Calculated properties

2H-aluminium nitride, Pb atom occupying an Al lattice site (Pb_Al) | DFT-r2SCAN | minimum Pb–N interatomic distance in charge state +1 2.10 angstrom | displacement of Pb from the lattice site in charge state +1 0.00 angstrom | minimum Pb–N interatomic distance in charge state -1 2.26 angstrom | displacement of Pb from the lattice site in charge state -1 0.12 angstrom
beta-trisilicon tetranitride, Pb atom occupying a Si lattice site (Pb_Si) | DFT-r2SCAN (remark: this charge state isn't settled) | minimum Pb–N interatomic distance in charge state +1 2.02 angstrom | displacement of Pb from the lattice site in charge state +1 0.14 angstrom